First-principles data

When InGa2P2Sb(0 1 0) in Imm2, No. 44 (4.1 Å thick) is calculated with mTASK, the electron affinity is 2.97 eV.

We ran rev-vdW-DF2 on the (001) surface of Ag4TeO5 in I4/m (7.8 Å film) and found that its electron affinity is 5.63 eV.

When Ag6TeO6(11-20) in R-3, No. 148 (5.1 Å thick) is calculated with r²SCAN, the electron affinity is 4.86 eV.

When the (10-10) surface of NaICl2 in P63/mmc (15.2 Å film) is calculated with MS0, the electron affinity is 4.42 eV.